HSE06 gives rhombohedral TiSn$_3$S$_7$Se [R3m, no. 160] a formation energy of -0.61 eV/atom. AM05 gives monoclinic Ca$_2$AgBiSe$_4$ [P2/m, no. 10] a formation energy of -1.10 eV/atom. PBEsol gives monoclinic Ag$_2$As$_2$S$_7$ [C2/m, no. 12] a formation energy of 0.22 eV/atom. rMS-RPBEl predicts that hexagonal CaCuAs [P$\bar{6}$2m, no. 189] has a formation energy of -0.70 eV/atom. LDA gives tetragonal IrCuO$_4$ [I4$_1$md, no. 109] (remark: doubtful: it includes the strain energy of another functional's geometry) a formation energy of -1.02 eV/atom. r²SCAN+D3(BJ) predicts that monoclinic C$_{16}$H$_8$F$_2$N$_2$O$_2$ [P2$_1$/c, no. 14] has a formation energy of -0.29 eV/atom. PBEsol gives cubic diyttrium triselenide (Y$_2$Se$_3$) [Ia$\bar{3}$, no. 206] a formation energy of -1.88 eV/atom. PET-OMat-S (machine-learned potential) predicts that Mo2CrMn3 [R-3m] has a formation energy of -0.06 eV/atom. HSE06 predicts that rhombohedral CaZnGe$_2$O$_6$ [R$\bar{3}$, no. 148] has a formation energy of -1.97 eV/atom. rev-vdW-DF2 predicts that SiIBr2 [C2/m] has a formation energy of -0.86 eV/atom. HSE06+D3(BJ) predicts that rhombohedral SnSHCl [R3m, no. 160] has a formation energy of -0.04 eV/atom. PBEsol gives orthorhombic MoAg$_2$Co [Cmcm, no. 63] a formation energy of 0.53 eV/atom. BEEF-vdW predicts that Ba2Sr2LiZn [Amm2] (remark: doubtful: it includes the strain energy of another functional's geometry) has a formation energy of -0.07 eV/atom. LDA predicts that cubic PbNbO$_3$ [Pm$\bar{3}$m, no. 221] (remark: doubtful: it includes the strain energy of another functional's geometry) has a formation energy of -2.31 eV/atom. PBEsol predicts that orthorhombic Ag$_2$Pt$_2$Ga [Immm, no. 71] has a formation energy of -0.18 eV/atom. PET-OMat-S (machine-learned potential) predicts that Ta4NbW5 [P4/mmm] has a formation energy of -0.08 eV/atom. MACE-MPA-0 (machine-learned potential) gives orthorhombic WMo$_2$CrC$_4$ [Imm2, no. 44] (Imm2 order with 67% unlike pairs) a formation energy of -0.04 eV/atom. HSE06 gives tetragonal tantalum(II) oxide (TaO) [I$\bar{4}$m2, no. 119] (remark: doubtful: it includes the strain energy of another functional's geometry) a formation energy of -1.34 eV/atom. r2SCAN predicts that monoclinic Ti$_2$VMoC$_4$ [C2/m, no. 12] has a formation energy of -0.71 eV/atom. LDA predicts that trigonal Ba$_2$SrZr$_2$HfO$_9$ [P$\bar{3}$m1, no. 164] (remark: doubtful: it includes the strain energy of another functional's geometry) has a formation energy of -3.69 eV/atom. PBE gives orthorhombic Pr$_4$Ni$_{13}$B$_4$ [Cmmm, no. 65] a formation energy of -0.31 eV/atom. LDA gives trigonal Mg$_4$Zn$_4$S$_7$Se [P3m1, no. 156] (remark: doubtful: it includes the strain energy of another functional's geometry) a formation energy of -1.14 eV/atom. r2SCAN gives Ag4Au5Pd [P2/m] a formation energy of -0.10 eV/atom. rVV10 gives C6H12N4O8Ge [P-1] a formation energy of -0.36 eV/atom. HSE06 predicts that orthorhombic Cs$_2$HfI$_3$Cl$_3$ [Fmm2, no. 42] has a formation energy of -1.82 eV/atom. mBEEF gives CoCu2 [P-3m1] a formation energy of 0.06 eV/atom. WC predicts that rhombohedral MnCo [R$\bar{3}$m, no. 166] (remark: not the ground state; doubtful: it includes the strain energy of another functional's geometry) has a formation energy of 0.06 eV/atom. HSE06 gives CuPdSn6 [R-3] a formation energy of -0.04 eV/atom. PET-OMat-S (machine-learned potential) gives MoAu5 [Cmmm] (remark: not the ground state) a formation energy of 0.23 eV/atom. PBEsol predicts that Cu2HgSiSeTe3 [Cm] has a formation energy of -0.13 eV/atom. BEEF-vdW gives tetragonal EuNiGe$_3$ [I4mm, no. 107] (remark: doubtful: it includes the strain energy of another functional's geometry) a formation energy of -0.46 eV/atom. r2SCAN predicts that trigonal TaTi$_2$SiC$_4$ [P3m1, no. 156] has a formation energy of -0.25 eV/atom.